We ran DFT-HSE06 on F5 V1 (P212121) and found that its calculated smallest direct band-gap energy Eg,dir is 4.98 eV and its calculated E_gap with SO coupling is 4.97 eV.